Simulation summary

According to transition-state theory with Eckart tunneling on r2SCAN-D4//ωB97X-D3(BJ), gas-phase protolytic ligand exchange between Ti(CH₃)Cl₃ and HN(CH₃)₂ forming Ti(N(CH₃)₂)(CH₃)Cl₂ and HCl (remark: the same calculation in ωB97M-V missed its lab check on rates) has a base-10 logarithm of the limiting high-pressure rate constant k∞ in cm³ molecule⁻¹ s⁻¹ at 100 °C of -19.6, a base-10 logarithm of the limiting high-pressure rate constant k∞ in cm³ molecule⁻¹ s⁻¹ at 200 °C of -18.4, a base-10 logarithm of the limiting high-pressure rate constant k∞ in cm³ molecule⁻¹ s⁻¹ at 300 °C of -17.6 and a base-10 logarithm of the limiting high-pressure rate constant k∞ in cm³ molecule⁻¹ s⁻¹ at 400 °C of -17.1.
According to transition-state theory with Eckart tunneling on r2SCAN-D4//ωB97X-D3(BJ), the homogeneous gas-phase protolytic reaction between Pt(CH₃)₂(CO)₂ and HBr producing Pt(CH₃)Br(CO)₂ and CH₄ (remark: the same calculation in ωB97M-V missed its lab check on rates) has a base-10 logarithm of the limiting high-pressure rate constant k∞ in cm³ molecule⁻¹ s⁻¹ at 100 °C of -20.7, a base-10 logarithm of the limiting high-pressure rate constant k∞ in cm³ molecule⁻¹ s⁻¹ at 200 °C of -19.2, a base-10 logarithm of the limiting high-pressure rate constant k∞ in cm³ molecule⁻¹ s⁻¹ at 300 °C of -18.2 and a base-10 logarithm of the limiting high-pressure rate constant k∞ in cm³ molecule⁻¹ s⁻¹ at 400 °C of -17.5.
At the transition-state theory with Eckart tunneling on PBE0-D3(BJ)//ωB97X-D3(BJ) level, the gas-phase ligand exchange SnCl2 + Si(CH3)3(N(CH3)2) → Sn(N(CH3)2)Cl + SiCl(CH3)3 (remark: not checked against measurements) shows a base-10 logarithm of the limiting high-pressure rate constant k∞ in cm³ molecule⁻¹ s⁻¹ at 100 °C of -24.5, a base-10 logarithm of the limiting high-pressure rate constant k∞ in cm³ molecule⁻¹ s⁻¹ at 200 °C of -22.9, a base-10 logarithm of the limiting high-pressure rate constant k∞ in cm³ molecule⁻¹ s⁻¹ at 300 °C of -21.8 and a base-10 logarithm of the limiting high-pressure rate constant k∞ in cm³ molecule⁻¹ s⁻¹ at 400 °C of -20.9.
At the transition-state theory with Eckart tunneling on PBE0-D3(BJ)//ωB97X-D3(BJ) level, the gas-phase oxidative addition Pt(CH3)2(cod) + Cl2 → Pt(CH3)2(cod)Cl2 (cod: 1,5-cyclooctadiene) (remark: the same calculation in ωB97M-V missed its lab check on rates; may be far slower at low pressure) shows a base-10 logarithm of the limiting high-pressure rate constant k∞ in cm³ molecule⁻¹ s⁻¹ at 100 °C of -26.6, a base-10 logarithm of the limiting high-pressure rate constant k∞ in cm³ molecule⁻¹ s⁻¹ at 200 °C of -23.9, a base-10 logarithm of the limiting high-pressure rate constant k∞ in cm³ molecule⁻¹ s⁻¹ at 300 °C of -22.0 and a base-10 logarithm of the limiting high-pressure rate constant k∞ in cm³ molecule⁻¹ s⁻¹ at 400 °C of -20.8.
At the transition-state theory with Eckart tunneling on PW6B95-D3(BJ)//ωB97X-D3(BJ) level, the reaction MoBr₄(g) + Si₂Cl₆(g) → Mo(SiCl₃)Br₃(g) + SiBrCl₃(g) (remark: not checked against measurements) shows a base-10 logarithm of the limiting high-pressure rate constant k∞ in cm³ molecule⁻¹ s⁻¹ at 100 °C of -36.3, a base-10 logarithm of the limiting high-pressure rate constant k∞ in cm³ molecule⁻¹ s⁻¹ at 200 °C of -31.9, a base-10 logarithm of the limiting high-pressure rate constant k∞ in cm³ molecule⁻¹ s⁻¹ at 300 °C of -29.0 and a base-10 logarithm of the limiting high-pressure rate constant k∞ in cm³ molecule⁻¹ s⁻¹ at 400 °C of -26.9.
According to transition-state theory with Eckart tunneling on r2SCAN-D4//ωB97X-D3(BJ), the homogeneous gas-phase protolytic reaction between NbF₃I₂ and HI producing NbF₂I₃ and HF (remark: the same calculation in ωB97M-V missed its lab check on rates) has a base-10 logarithm of the limiting high-pressure rate constant k∞ in cm³ molecule⁻¹ s⁻¹ at 100 °C of -18.2, a base-10 logarithm of the limiting high-pressure rate constant k∞ in cm³ molecule⁻¹ s⁻¹ at 200 °C of -17.3, a base-10 logarithm of the limiting high-pressure rate constant k∞ in cm³ molecule⁻¹ s⁻¹ at 300 °C of -16.6 and a base-10 logarithm of the limiting high-pressure rate constant k∞ in cm³ molecule⁻¹ s⁻¹ at 400 °C of -16.2.
According to transition-state theory with Eckart tunneling on PBE0-D3(BJ)//ωB97X-D3(BJ), the oxidative addition [Ir(Me-amd)(CO)₂] + HI → [IrH(Me-amd)I(CO)₂] in the gas phase (Me-amd: N,N'-dimethylacetamidinate) (remark: the same calculation in ωB97M-V missed its lab check on rates; overstated, as the saddle lies below the reactants; may be far slower at low pressure) has a base-10 logarithm of the limiting high-pressure rate constant k∞ in cm³ molecule⁻¹ s⁻¹ at 100 °C of -12.2, a base-10 logarithm of the limiting high-pressure rate constant k∞ in cm³ molecule⁻¹ s⁻¹ at 200 °C of -12.6, a base-10 logarithm of the limiting high-pressure rate constant k∞ in cm³ molecule⁻¹ s⁻¹ at 300 °C of -12.8 and a base-10 logarithm of the limiting high-pressure rate constant k∞ in cm³ molecule⁻¹ s⁻¹ at 400 °C of -12.9.
At the transition-state theory with Eckart tunneling on PBE0-D3(BJ)//ωB97X-D3(BJ) level, the homogeneous gas-phase protolytic reaction between YCl₃ and HCOOH producing Y(HCOO)Cl₂ and HCl (remark: the same calculation in ωB97M-V missed its lab check on rates; in ωB97M-V at 300 °C it's limited by collisions, so only an upper bound; overstated, as the saddle lies below the reactants) shows a base-10 logarithm of the limiting high-pressure rate constant k∞ in cm³ molecule⁻¹ s⁻¹ at 100 °C of -9.4, a base-10 logarithm of the limiting high-pressure rate constant k∞ in cm³ molecule⁻¹ s⁻¹ at 200 °C of -9.4, a base-10 logarithm of the limiting high-pressure rate constant k∞ in cm³ molecule⁻¹ s⁻¹ at 300 °C of -9.4 and a base-10 logarithm of the limiting high-pressure rate constant k∞ in cm³ molecule⁻¹ s⁻¹ at 400 °C of -9.4.
According to transition-state theory with Eckart tunneling on r2SCAN-D4//ωB97X-D3(BJ) (ωB97X-V for some structures), the gas-phase ligand-exchange reaction WOF₄ + SiH₂Cl₂ → WH(O)F₃ + SiHCl₂F (remark: not checked against measurements) has a base-10 logarithm of the limiting high-pressure rate constant k∞ in cm³ molecule⁻¹ s⁻¹ at 100 °C of -25.2, a base-10 logarithm of the limiting high-pressure rate constant k∞ in cm³ molecule⁻¹ s⁻¹ at 200 °C of -23.0, a base-10 logarithm of the limiting high-pressure rate constant k∞ in cm³ molecule⁻¹ s⁻¹ at 300 °C of -21.6 and a base-10 logarithm of the limiting high-pressure rate constant k∞ in cm³ molecule⁻¹ s⁻¹ at 400 °C of -20.5.
According to transition-state theory with Eckart tunneling on PBE0-D3(BJ)//ωB97X-D3(BJ), the gas-phase reaction CoCp2 + C6H5OH → Co(OC6H5)Cp + CpH (second reactant: a molecular model of a phenolic hydroxyl; surface modeled: an oxidised carbon mask, or a resist) (remark: not checked against measurements; needs a change of spin, so may be far slower; another path, which needs no crossing of spins, may set the rate) has a log10 of the high-pressure-limit rate constant (cm³ molecule⁻¹ s⁻¹) at 100 °C on the quartet surface of -20.9, a log10 of the high-pressure-limit rate constant (cm³ molecule⁻¹ s⁻¹) at 200 °C on the quartet surface of -19.6, a log10 of the high-pressure-limit rate constant (cm³ molecule⁻¹ s⁻¹) at 300 °C on the quartet surface of -18.6 and a log10 of the high-pressure-limit rate constant (cm³ molecule⁻¹ s⁻¹) at 400 °C on the quartet surface of -18.0.
At the transition-state theory with Eckart tunneling on PW6B95-D3(BJ)//ωB97X-D3(BJ) level, the gas-phase abstraction reaction of Al(CH₃)₂Cl with NH₂ to give Al(CH₂)(CH₃)Cl and NH₃ (remark: overstated, as the saddle lies below the reactants) shows a base-10 logarithm of the limiting high-pressure rate constant k∞ in cm³ molecule⁻¹ s⁻¹ at 100 °C of -9.5, a base-10 logarithm of the limiting high-pressure rate constant k∞ in cm³ molecule⁻¹ s⁻¹ at 200 °C of -10.0, a base-10 logarithm of the limiting high-pressure rate constant k∞ in cm³ molecule⁻¹ s⁻¹ at 300 °C of -10.5 and a base-10 logarithm of the limiting high-pressure rate constant k∞ in cm³ molecule⁻¹ s⁻¹ at 400 °C of -10.8.
At the transition-state theory with Eckart tunneling on ωB97M-V//ωB97X-D3(BJ) level, the reaction MoO₂I₂ + HN(CH₃)₂ → MoO₂(N(CH₃)₂)I + HI in the gas phase (remark: this method missed its lab check on rates) shows a base-10 logarithm of the limiting high-pressure rate constant k∞ in cm³ molecule⁻¹ s⁻¹ at 100 °C of -19.2, a base-10 logarithm of the limiting high-pressure rate constant k∞ in cm³ molecule⁻¹ s⁻¹ at 200 °C of -18.2, a base-10 logarithm of the limiting high-pressure rate constant k∞ in cm³ molecule⁻¹ s⁻¹ at 300 °C of -17.5 and a base-10 logarithm of the limiting high-pressure rate constant k∞ in cm³ molecule⁻¹ s⁻¹ at 400 °C of -17.0.